At the HSE06 level, B on Ga's site next to Ca on Ga's site in wurtzite GaN (P63mc) (charge 0, spin 1/2, about Cs symmetry, nucleus: Ga with 4 N at 1.95 Å, 3.46 Å from the atom with the most spin) shows a C$_Q$(⁶⁹Ga) of 1.30 MHz, a quadrupolar asymmetry parameter η$_Q$ of 0.23, an integrated spin magnetization in the atom's Voronoi volume of -0.002 electrons, a l = 0 projected spin population in the atom's PAW sphere of -0.001 electrons and a N$_p$↑ − N$_p$↓ in the atom's PAW sphere of -0.001 electrons.